Simulation summary

crystal & case & method & remark & log10 of the rate per molecule in s⁻¹ under 100 Pa of the co-reactant (200 °C) & log10 of the rate per molecule in s⁻¹ under 100 Pa of the co-reactant (300 °C) & log10 of the rate per molecule in s⁻¹ under 100 Pa of the co-reactant (400 °C) \\
\hline
the gas-phase reaction Rh(iPr-amd)(chd) + NH3 → Rh(NH2)(chd) + HiPr-amd & chd: 1,3-cyclohexadiene, iPr-amd: N,N'-diisopropylacetamidinato & transition-state theory on r2SCAN-D4//PBE0-D3(BJ) & not checked against measurements; the saddle lies below the separated products; the barrier from the reactants' complex may be much higher & -1.8 & 0.3 & 1.7 \\